Calculated properties

Crystal  Case  Theory  Remark  ΔEsw (switching barrier) [meV per formula unit]
wurtzite AlN with Mg on 16.7% of the cation sites and Si on 16.7% of the cation sites  (0001) film at -1% biaxial strain, one quasi-random Al32Mg8Si8N48 cell, lowest unconstrained path found for polarization reversal in 48 formula units  HSE06 on r2SCAN+rVV10 geometries  not checked against measurements  86.1